DFT results

[GGA-PBEsol] Mg2CdHgTe4 in P3m1, #156, (11-20) facet, 11.4 Å thick layer: surface energy = 0.26 J/m2